## SnNaP [P63mc]
r2SCAN+rVV10 results
energy of exfoliation: 65.7 meV/Å²
energy cost per atom of exfoliating a layer: 287 meV per atom
electrostatic potential step across the monolayer: 2.86 eV
monolayer thickness between outermost atomic centers: 2.87 Å

## PtB2S4O16 [P-1]
r2SCAN+rVV10 results
energy of exfoliation: 13.5 meV/Å²
energy cost per atom of exfoliating a layer: 32 meV per atom
monolayer IP: 7.91 eV

## V2TaS6 [P-1]
r2SCAN+rVV10 results
energy of exfoliation: 20.2 meV/Å²
energy cost per atom of exfoliating a layer: 65 meV per atom
interlayer binding energy for an energetically more favourable stacking: 22.3 meV/Å²
N(EF) of the monolayer: 0.15 per eV per atom
band overlap energy of an isolated layer: 0.10 eV

## CuTlSe [P4/nmm]
r2SCAN+rVV10 results
energy of exfoliation: 27.9 meV/Å²
energy cost per atom of exfoliating a layer: 75 meV per atom
monolayer IP: 3.34 eV